Simulation summary

- (11-20)-oriented trigonal ordered Mg0.25Cd0.25Zn0.5Te surface in P3m1, trigonal, thickness t = 11.0 Å: r2SCAN+rVV10 ionization energy 5.69 eV
- GeC in P2/m, sheet, 1 layer: HSE06+D3(BJ) ionization energy 4.71 eV